First-principles data

Ga2O3 (amorphous), Ga atom (bonded to 4 O; to 5 O without the defect; 3.86 Å from the defect) at an O vacancy holding one H (charge +1; as H on metal; the missing O was bonded to 3 Ga; nearest metals Ga at 1.7 Å, Ga at 1.9 Å, Ga at 2.1 Å, Ga at 3.3 Å and Ga at 3.4 Å)
functional: r2SCAN meta-GGA
remark: not checked against measurements; a learned potential made the glass; without the cell's charged background, about 0.2 eV higher per unit of positive charge; with the core hole its sign may differ
Ga 1s XPS binding energy shift (initial-state approximation) referenced to the mean of all Ga sites in the defect-free film: 0.54 eV
initial-state ΔBE(Ga 1s) vs. the same atom without the defect: 0.43 eV

reduced-density amorphous InGaZnO4 (ρ = 5.53 g cm⁻³), Ga atom (bonded to 4 O; 2.48 Å from the defect) at an O vacancy (charge 0; the missing O was bonded to 1 In and 2 Ga; nearest metals Ga at 1.6 Å, In at 1.7 Å, Ga at 2.5 Å, Zn at 3.0 Å and Ga at 3.5 Å)
functional: r2SCAN meta-GGA
remark: not checked against measurements; a learned potential made the glass; with the core hole its sign may differ
Ga 1s XPS binding energy shift (initial-state approximation) referenced to the mean of all Ga sites in the defect-free film: 0.14 eV
initial-state ΔBE(Ga 1s) vs. the same atom without the defect: 0.21 eV